Calculated properties

According to r2SCAN+rVV10, TiCo2Ge (Pm-3m) (remark: doubtful: it includes the strain energy of another functional's geometry) has an E − E(Fm-3m ordering) of 193.0 meV per atom.
At the r2SCAN meta-GGA level, Ir2HgGa (P4/mmm) (remark: doubtful: two programs disagree under PBEsol) shows an E − E(Fm-3m ordering) of -183.4 meV per atom.
According to SevenNet-l3i5 (machine-learned potential), Fe6NiPtN2 (P4/mmm) (P4/mmm configuration, 67% heteroatomic pairs) has an E − E(Fm-3m ordering) of -6.287 meV per atom.
According to MS-B86bl, Fe6PtNi (P4/mmm) (P4/mmm configuration, 67% heteroatomic pairs) (remark: doubtful: it includes the strain energy of another functional's geometry) has an E − E(Fm-3m ordering) of -51.32 meV per atom.